Sc3Ir (Cmcm), interstitial He by r²SCAN -> difference in total cell magnetic moment (with minus without one interstitial He atom) 0.34 Bohr magnetons
RbBa₂PCl₂ (P3̄m1, no. 164) by G₀W₀@r2SCAN -> calculated electronic energy gap Eg in the G0W0 approximation 2.71 eV
Se₄₈S₇ (C2, no. 5), H interstitial by r2SCAN+rVV10, against HSE06's band edges (remark: relaxed again to an a axis 13% shorter than its try's) -> EC − ED 1.31 eV, acceptor transition level relative to the valence band maximum 0.86 eV, depth of the defect's deepest level from the nearer band edge 0.85 eV, ΔE_form(H_i, q = +1) at the VBM 0.85 eV
MgZn3Se4 (I-42m) by r2SCAN+rVV10 -> rigidity modulus 25 GPa, modulus of elasticity 67 GPa
Ti₈C₃N₄ (P1, no. 1) by r²SCAN -> rigidity modulus 172 GPa, modulus of elasticity 418 GPa
Ca₄Ni₃V(P₂O₇)₄ (P1, no. 1) by r2SCAN+U -> bulk elastic modulus 85 GPa
magnesium cadmium oxide Mg₁₅CdO₁₆ (Im3̄m, no. 229) by HSE06 -> total magnetic moment per atom 0.00 μB/atom
potassium tin arsenide KSnAs (P6₃mc, no. 186) by r²SCAN -> rigidity modulus 19 GPa, modulus of elasticity 46 GPa
lanthanum platinum selenide La₄PtSe₃ (Cmmm, no. 65) by r2SCAN+rVV10 -> density 7.24 g/cm³, E_compound − E_competing phases 22 meV atom⁻¹, crystal binding energy relative to isolated atoms 5.86 eV per atom, N(EF) 0.59 per eV per atom
Rb₂CoTe₃O₁₂ (R3̄m, no. 166) by r2SCAN+U -> formation energy -1.33 eV per atom
CaAg₂GeSe₄ (I4̄2m, no. 121) by HSE06 -> calculated direct band gap 1.78 eV
potassium copper vanadium selenide K₂CuVSe₄ (Fddd, no. 70) by r2SCAN+rVV10 -> calculated direct band gap 1.04 eV
LiMg₂ZnInO₅ (Cm, no. 8) by HSE06 -> calculated direct band gap 4.65 eV
lithium thallium indium selenide LiTlIn₂Se₄ (R3̄m, no. 166) by r2SCAN+rVV10 -> rigidity modulus 28 GPa, modulus of elasticity 70 GPa
CuHg₃Be₃AlTe₈ (P4̄, no. 81) by r2SCAN+rVV10 -> total magnetic moment per atom 0.00 μB/atom
cesium beryllium scandium selenide CsBeScSe₃ (Cmcm, no. 63), As substituting for Se by the study of a defect (r2SCAN, along one configuration coordinate) -> full width at half-maximum (FWHM) of the defect-related PL band at room temperature 0.43 eV, Huang–Rhys parameter S of the defect center 15.8
KAlO(TeO₃) (Cmc2₁, no. 36) by r²SCAN -> volume per atom 16.2 Å³/atom
Sr2Mg3Se5 (R-3m) by r2SCAN+rVV10 -> total magnetic moment per atom 0.00 μB/atom
TlSbF₆ (R3̄, no. 148), (415̄0) surface plane by r2SCAN+rVV10 -> surface energy 0.24 J/m²
Sr₃TeS₂ (Immm, no. 71), (0 0 1) surface plane by r2SCAN+rVV10 -> surface energy 0.46 J/m²
Rh-Pd-In compound RhPdIn₂ (Fm3̄m, no. 225) by r²SCAN -> rigidity modulus 33 GPa, modulus of elasticity 92 GPa
CaB₃N (P2₁/c, no. 14) by HSE06 -> calculated VBM–CBM gap 1.70 eV
BeInAlSiN4 (Pc) by r²SCAN -> total magnetic moment per atom 0.00 μB/atom
Ag₂₄(AsO₄)₇(PO₄) (R3, no. 146) by HSE06 -> calculated VBM–CBM gap 1.46 eV